Calculated properties

| crystal | symmetry | functional | elastic stiffness constant C44 [GPa] | ν_VRH | v_L (polycrystal) [km s⁻¹] | polycrystalline shear wave velocity [km s⁻¹] | elastic-constant Debye temperature T_D [K] |
|---|---|---|---|---|---|---|---|
| CaNiGeSi2 | I4mm | PET-OMat-S (machine-learned potential) | 47.47 | 0.303 | 5.627 | 2.989 | 386.9 |